When WNb2Si2 in P4/mbm is calculated with PBEsol+DMFT, the maximum PM-phase persistent d-shell moment is 0.000 Bohr magnetons, the largest instantaneous d-shell magnetic moment is 1.705 Bohr magnetons and the m*/m_band is 1.053.
We ran PBEsol+DMFT on HfTiIn in No. 129 (on the lattice of HfZrIn) and found that its maximum PM-phase persistent d-shell moment is 0.308 Bohr magnetons, its largest instantaneous d-shell magnetic moment is 1.669 Bohr magnetons and its m*/m_band is 1.185.
We ran PBEsol+DMFT on Ni4GeSi in P4/mmm and found that its maximum PM-phase persistent d-shell moment is 0.034 Bohr magnetons, its largest instantaneous d-shell magnetic moment is 0.986 Bohr magnetons and its m*/m_band is 1.220.
We ran PBEsol+DMFT on TiRuAl2 in No. 216 and found that its maximum PM-phase persistent d-shell moment is 0.077 Bohr magnetons and its largest instantaneous d-shell magnetic moment is 1.615 Bohr magnetons.